Computed values

Calculations on a Hg substitutional on Sb (site 1 of 3) in BiSb3S6 (#11) (substituted fraction x = 1/12) with BEEF-vdW yield a computed widest gap near the Fermi level of 1.048 eV and a computed gap between filled and empty levels of 0.000 eV.

Calculations on a Cl substitutional on Se (6-fold site) in Cu4BaSe3 (#63) (substituted fraction x = 1/12) with DFT-PBEsol yield a computed widest gap near the Fermi level of 0.410 eV and a computed gap between filled and empty levels of 0.000 eV.